First-principles data

(001)-oriented SrRuO<sub>3</sub>/P4mm-PbTiO<sub>3</sub>/SrRuO<sub>3</sub> heterostructure with SrO-terminated electrodes under short-circuit boundary conditions, 17 cation planes thick, ending in TiO2, cubic perovskite SrRuO3 strained to fit the film, abrupt single-domain model, with Al in place of all the outermost cations at its top interface, polarized toward the top interface, at the interface that the polarization points away from by r2SCAN+rVV10 (remark: not checked against measurements) → 2D density of Ti(film)···O(electrode) close contacts 6.6 per nm², min. contact length (film Ti to electrode O) 2.30 angstrom, average Ti(film)–O(electrode) contact distance 2.30 angstrom, 2D density of O(film)···Sr(electrode) close contacts 26.6 per nm², min. contact length (film O to electrode Sr) 2.55 angstrom, average O(film)–Sr(electrode) contact distance 2.55 angstrom